Simulation summary

| Formula | Space group | Method | Bulk modulus B0 [GPa] |
|---|---|---|---|
| Ga4AlN5 | R3m | GFN1-xTB (tight binding) | 98 |
| CsZnInCl6 | P312, no. 149 | PET-OMAD-S (machine-learned potential) | 18 |
| GaAl2As2P | I-4m2, no. 119 | PET-MAD-S 1.6 (machine-learned potential) | 69 |
| Ba2MgAu | Amm2, no. 38 | MACE-MPA-0 (machine-learned potential) | 20 |
| Ag2TaAsO6 | P-1, no. 2 | DFT-PBEsol | 65 |
| Cd3HgSeTe3 | R3m, no. 160 | Stillinger-Weber (force field) | 45 |
| NbV2Mn3Al6 | Imm2, no. 44 | MACE-MPA-0 (machine-learned potential) | 144 |
| Cs2AgRhCl6 | P-3m1, no. 164 | DFT-PBEsol | 10 |